Crystal & Functional & Remark & Diffusion barrier of the Cu_RuV_Ru pair along [1$\bar{2}$10] [eV] & Diffusion barrier of the Cu_RuV_Ru pair along [10$\bar{1}$$\bar{1}$] [eV] & Cu interstitial(cy) migration barrier along [1$\bar{2}$10] [eV] \\
\hline
Cu diffusing along the (10$\bar{1}$2)[1$\bar{2}$10] STGB of hcp Ru & RPBE & the same calculation in r2SCAN missed its lab check & 2.10 & 2.34 & 0.67 \\